According to RPBE on rescaled r2SCAN geometries, the Rh-C pair (Rh on Cu's site and interstitial C) in Cu in Fm-3m (108-site supercell) (remark: not checked against measurements; only an order of magnitude, with no vibrational entropy) has a log10 of the equilibrium pairing constant (the pairs' concentration over the product of the lone atoms', all per host atom, in dilute solution at 100 °C) of 8.2 and a log10 of the equilibrium pairing constant (the pairs' concentration over the product of the lone atoms', all per host atom, in dilute solution at 400 °C) of 4.9.